Computed values

crystal	space group	case	method	distance between Nb and its closest neighboring atom in the bulk [Å]	q_Löwdin(Nb), bulk [e]
molybdenum	Im-3m	Nb_Mo at the 1/2⟨111⟩ screw dislocation, Burgers vector 1/2⟨111⟩, line along ⟨111⟩, one defect per 8.1 Å of line	GGA-PBEsol	2.73	0.05